Crystal & Case & Theory & Remark & Average bond length for the stretching mode [Å] \\
\hline
clean Si(001)-2×1 & band of the Ge-H stretch of GeH bonded to Ge and two Si (one mode per cell) at the reacting site after the step SiHCl3(g) → SiCl3* + H* (at the two atoms of one dimer (bare Ge and bare Ge)), 2.4 nm² cell & rev-vdW-DF2 & the product may have lower forms & 1.554 \\